First-principles data

Si: the Si(001) surface with 1 B, 2 P and 2 H added, and 2 Si removed, structure 16c9bf; PBEsol; energy from the start: 0.56 eV